Computed values

According to r²SCAN+rVV10, monoclinic Pb2Sn2TeSe3 (space group Cm) has an average distance between Se and its 5 nearest neighbours of 3.072 angstrom and an average distance between Te and its 5 nearest neighbours of 3.108 angstrom. According to PBEsol, Sb4As2Se2S (space group C2/m) has an average distance between Se and its 5 nearest neighbours of 2.974 angstrom and an average distance between S and its 5 nearest neighbours of 2.869 angstrom. According to HSE06, monoclinic Sr2Y2Au2Se3S3 (space group Pm) has an average distance between Se and its 5 nearest neighbours of 2.968 angstrom and an average distance between S and its 5 nearest neighbours of 2.812 angstrom.